{"compound": "tin on the gallium site with added hydrogen near the interface of a-HfO2 on a-InGaZnO4", "system": "6.2 Å into the amorphous InGaZnO4 from interface 1", "method": "HSE06", "remark": "one site in one model; this method missed its lab check", "isotropic 119Sn hyperfine splitting constant of the atom bearing the most spin density, in the +1 charge state [MHz]": -16031.1}